At the LDA level, AgAuCd2Sb2 (P-4m2, #115) (remark: doubtful) shows a D(E) averaged from about 0.4 eV below to about 0.4 eV above EF of 0.342 states/eV per atom. At the HSE level, a (11-20) slab of Sn4GeSeTe4 (R3m, #160) (d_slab = 8.8 Å) shows a VBM depth below vacuum of 4.88 eV.